Formula  Space group  Case  Functional  Computed VBM–CBM gap [eV]
iridium zinc boride Ir₂ZnB₂  #139  -3.6% biaxial strain in the (001) plane, other dimensions held  PBE  0.00